r²SCAN gives a Zn atom (bonded to 5 O; 3.00 Å from the defect) at interstitial H (charge -1; as H on metal; nearest metals Ga at 1.6 Å, Ga at 2.5 Å, Zn at 2.7 Å, Ga at 2.8 Å and Zn at 3.0 Å) in amorphous GaZnO_x (Ga/Zn = 1/1) (remark: such values missed their lab check; a learned potential made the glass; usually not the lowest form at this charge; includes a lasting rearrangement of the glass) a QCC C_Q for Zn-67 of -18.6 MHz and a quadrupolar asymmetry parameter ηQ of 0.66. r²SCAN with a full core hole predicts that an O atom (neighbours Ga at 1.82 Å (which has 4 O), Ga at 1.97 Å (5 O), In at 2.19 Å (5 O)) in amorphous In-Ga oxide (In:Ga = 1:5) (defect-free, quenched sample 4, 1 eV broadening, energy scale calibrated to ZnO's measured peak) (remark: such values missed their lab check; a learned potential made the glass) has an O K-edge absorption onset at a cross section of 0.25 Mb of 531.97 eV, a centre of gravity of the oxygen K-edge X-ray absorption spectrum over 528–548 eV of 538.35 eV, an O K-edge XAS peak position (1st of 4 peaks) of 533.1 eV, a photon energy of O K-edge absorption peak 2 of 4 of 535.4 eV, a hν at O K-edge XAS peak 3 of 4 of 539.7 eV and an oxygen K-edge absorption peak energy (4th of 4 peaks) of 544.0 eV. r²SCAN on HSE06 geometries gives substitutional rhodium on the magnesium site in rock-salt MgO (charge 0, spin 1/2, about D4h symmetry, nucleus: Mg with 6 O at 2.09 to 2.13 Å, 2.98 Å from the atom with the most spin, mean of 8 alike) (remark: the isotropic part lacks core polarization) an isotropic hyperfine constant a(²⁵Mg) of 0.45 MHz and a b(²⁵Mg) = (A∥ − a)/2 of -0.14 MHz. r²SCAN+rVV10//rev-vdW-DF2 predicts that Al(N(CH3)2)3 adsorbed on Al/Ni-terminated NiAl(110) precovered with 4.3 N(CH3)2 per nm² (1.64 nm² cell) (remark: the same calculation in rev-vdW-DF2 missed its lab check on clean surfaces; the search may have missed a lower arrangement of the layer; it binds differently on the clean surface) has a ΔΔE_ads vs. clean surface (positive = weaker binding) of 2.05 eV. rev-vdW-DF2 predicts that the band of the in-plane vibration of H bonded to three Mo (the lower in wavenumber of 2 such; one mode per cell) at the reacting site after the step aniline → NHPh* + H* (aniline dissociates at a bond to H) on bare Mo(110) (1.1 nm² cell) (remark: such values missed their lab check in r2SCAN+rVV10; the product may have lower forms) has a wave number (harmonic) of 754 cm-1. optB88-vdW//rev-vdW-DF2 predicts that H loss from adsorbed HCOOH to give HCOO* and H* on Ru(0001) after preadsorption of 1.3 C5H5 per nm² (surface cell area 1.59 nm²) (remark: the same calculation in rev-vdW-DF2 missed its lab check on clean surfaces' barriers; the clean surface's cell may differ in width) has a transition-state destabilisation relative to the clean surface, both energies referenced to the gas (positive = less stable) of -0.14 eV. HSE06 on r²SCAN+rVV10 geometries gives Be-Ge co-doped h-BN-like GaN (12.5% Be, 12.5% Ge of cation sites), constrained to be planar (zero pressure, one Ga36Be6Ge6N48 SQS) (remark: not checked against measurements) a VBO vs. wurtzite phase, anion-site alignment of 0.66 eV and a conduction band minimum relative to that of the wurtzite phase, anion-aligned of -0.08 eV. r²SCAN predicts that interstitial H near the a-La2O3/a-SiO2 interface (distance to interface 2 = 1.6 Å, in a-La2O3, local coordination 1 La + 1 O at q = +1, 4 La at q = -1) (remark: one site in one model; one charge is only metastable; the H stays a proton, with its electrons on the stack's own atoms; the same calculation in HSE06 missed its lab check) has a (+1/0) charge transition level above the a-La2O3 VBM of 3.77 eV.